Calculated properties

Q: What does r2SCAN give for cubic LiSiB (F-43m)?
A: The enthalpy of formation is -0.18 eV per atom.

Q: What does r2SCAN give for tetragonal intermetallic Sc2PtAg (P4/mmm)?
A: The principal EFG component Vzz at the Sc site is 0.14 ×10²¹ V/m², the Sc-site field-gradient asymmetry parameter is 0.00, the unsigned quadrupole coupling constant (QCC) of Sc is 0.728 MHz, the highest pure quadrupole resonance frequency of scandium is 0.156 MHz, the principal EFG component Vzz at the Ag site is 1.14 ×10²¹ V/m² and the Ag-site field-gradient asymmetry parameter is 0.00.

Task: estimate the r2SCAN result for tetragonal intermetallic ZrCo2Ni (P4/mmm).
Answer: first-neighbor distance r(Co–Co) 2.60 angstrom and dNN(Zr–Ni) 2.60 angstrom

Q: What does r2SCAN shifted to the HSE06 gap+SOC give for HgZnTe2 (R3m)?
A: The no(589 nm) is 3.45 and the n (E ∥ c, λ = 589 nm) is 3.60.

Task: estimate the r2SCAN+U result for orthorhombic calcium nickel palladium oxide (CaNiPdO4) (Imma).
Answer: ΔE_hull 66 meV atom⁻¹ and ρ_calc 5.21 g/cm³

Q: What does r2SCAN give for trigonal intermetallic Ba2IrIn6 (P-3m1)?
A: The ε″ (interband, 0.5 eV) is 89, the ε″ (interband, 0.75 eV) is 56, the ε″ (interband, 1 eV) is 47, the ε″ (interband, 1.25 eV) is 28, the ε″ (interband, 1.5 eV) is 24 and the ε″ (interband, 2 eV) is 17.

Q: What does r2SCAN shifted to the HSE06 gap give for Cs2CrH5 (P4/mmm)?
A: The no(589 nm) is 1.75 and the n (E ∥ c, λ = 589 nm) is 1.78.

Task: estimate the r2SCAN result for Sr4ScTi3O12 (Im-3m).
Answer: shear modulus μ 106 GPa, tensile modulus 263 GPa, Poisson's coefficient ν 0.25, ρ_calc 4.90 g/cm³, bulk modulus 173 GPa and universal anisotropic index 0.05

Q: What does r2SCAN give for hexagonal Li10N3Cl (P-6m2)?
A: The volume per atom is 12.7 Å³ per atom.

Task: estimate the r2SCAN result for rhombohedral niobium vanadium antimonide (Nb3V3Sb2) (R32).
Answer: volume per atom 16.7 Å³ per atom

Q: What does HSE06 give for triclinic cesium chromium tin bromide (CsCrSn2Br8) (P-1)?
A: The size of the largest magnetic moment inside any chromium atomic sphere is 2.92 Bohr magnetons.

Task: estimate the r2SCAN+rVV10 result for tetragonal Sr2SbAs2 (P4/mbm).
Answer: principal EFG component Vzz at the Sr site -4.59 ×10²¹ V/m², Sr-site field-gradient asymmetry parameter 0.96, unsigned quadrupole coupling constant (QCC) of Sr 33.9 MHz, highest pure quadrupole resonance frequency of strontium 5.20 MHz, principal EFG component Vzz at the Sb site -33.3 ×10²¹ V/m² and Sb-site field-gradient asymmetry parameter 0.00